Simulation summary

cubic NiCo (#221)
functional: r²SCAN
atomic volume: 11.0 Å³/atom

trigonal Na2PbS2 (#164)
functional: PET-MAD-S 1.6 (machine-learned potential)
VRH shear modulus G: 20.62 GPa
aggregate Young's modulus Y (VRH): 52.79 GPa
elastic tensor component C11: 67.84 GPa
elastic tensor component C12: 28.04 GPa
elastic tensor component C13: 29.02 GPa
elastic tensor component C33: 53.99 GPa

monoclinic HfW2TiSi4 (#6)
functional: PBEsol
atomic volume: 14.9 Å³/atom

tetragonal NiPdSn (#139)
functional: LDA
atomic volume: 15.4 Å³/atom

monoclinic Cu2HgSnS2Se2 (#5)
functional: SevenNet-l3i5 (machine-learned potential)
E_f: -0.29 eV per atom

monoclinic Pd4InGaAl4 (#12), at 9 GPa
functional: r²SCAN
atomic volume: 15.8 Å³/atom

orthorhombic Y2RuNiZn (#44), +2% biaxial strain in the (001) plane
functional: MACE-MPA-0 (machine-learned potential)
lowest ω_opt(Γ) (< 0 if imaginary): 88.51 cm^-1

Nb2Ru (P-3m1), at 6 GPa
functional: MS0
DOS within ~0.2 eV of E_F: 0.416 states/eV per atom

Zr3WO8 (P1)
functional: HSE06
remark: doubtful
calculated energy gap: 0.68 eV

rhombohedral BaZn2Al (#166)
functional: HSE06
atomic volume: 25.8 Å³/atom

monoclinic Ga2S5 (#12)
functional: SevenNet-0+D3(BJ) (machine-learned potential)
VRH shear modulus G: 17.46 GPa
aggregate Young's modulus Y (VRH): 44.17 GPa
maximum phonon frequency at Γ (simulation cell): 368.3 cm^-1
Voigt-Reuss-Hill Poisson ratio ν_VRH: 0.265

hexagonal HfCuSn (#187)
functional: PBEsol
elastic tensor component C33: 180.4 GPa
elastic tensor component C44: 76.13 GPa
orientationally averaged unscreened plasma frequency: 2.149 eV
Drude plasma frequency for light polarized in the basal plane: 2.057 eV
bare c-axis plasma frequency ω_p,c: 2.322 eV
bulk resistivity × MFP, directional mean: 33.69 10⁻¹⁶ Ω m²

NiO2 (P63mc), +0.75% biaxial strain in the (0001) plane
functional: r2SCAN+D3(BJ)
lowest ω_opt(Γ) (< 0 if imaginary): 36.49 cm^-1

chalcopyrite cadmium germanium diarsenide
functional: MACE-MPA-0+D3(BJ) (machine-learned potential)
lowest ω_opt(Γ) (< 0 if imaginary): 31.10 cm^-1

rhombohedral SrAg2Zn (#166)
functional: MACE-MPA-0 (machine-learned potential)
lowest ω_opt(Γ) (< 0 if imaginary): 45.28 cm^-1

orthorhombic Ir2RhAl3 (#65), +2% biaxial strain in the (001) plane
functional: PBEsol+SOC
DOS within ~0.2 eV of E_F: 0.387 states/eV per atom

hexagonal ScCu5 (#191)
functional: WC
E_f: -0.13 eV per atom

trigonal Cs4Sn3PbSb4 (#156)
functional: PBEsol
atomic volume: 40.3 Å³/atom

trigonal Mg3Zn3Se5Te (#156)
functional: PBEsol
Debye temperature derived from elastic moduli: 237.8 K

tetragonal Zr3TaSi4Te4 (#107)
functional: r2SCAN+D3(BJ)
remark: doubtful
energy of mixing ΔE_mix (reference states: TaSiTe and ZrSiTe, both in space group P4/nmm): 8.803 meV/atom

rock-salt burnt lime
functional: HSE06
calculated energy gap: 5.26 eV
observed: band gap = 6.9 eV (direct, optical)

monoclinic Mg3ZnO4 (#12), +0.75% biaxial strain in the (100) plane
functional: PBEsol
strain energy: 1.097 meV/atom
half-trace of the in-plane stress tensor (compression negative): 2.771 GPa

cubic CaHe2TiF6 (#225)
functional: PBEsol
ε(0): 6.4

rhombohedral InB4P2Sb3 (#160), at 4 GPa
functional: PBEsol
lowest ω_opt(Γ) (< 0 if imaginary): 43.84 cm^-1